Simulation summary

Formula  Space group  Method  Computed excess of the least direct gap over the band gap, by the optimally tuned hybrid [eV]
Li2GeI4  #42  an optimally tuned hybrid (PBE-based, with a spin-orbit correction)  0.02
SrGa4O7  #15  an optimally tuned hybrid (PBE-based, with a spin-orbit correction)  0.00
Zn2P2Se6  #162  an optimally tuned hybrid (PBE-based, with a spin-orbit correction)  0.19
AgScS2  #227  an optimally tuned hybrid (PBE-based, with a spin-orbit correction)  0.38
Cs2AgBiBr6  #225  an optimally tuned hybrid (PBE-based, with a spin-orbit correction)  0.60
ordered Mg0.75Zn0.25O  #139  an optimally tuned hybrid (PBE-based, with a spin-orbit correction)  1.03
Hg2SO4  #51  an optimally tuned hybrid (PBE-based, with a spin-orbit correction)  0.92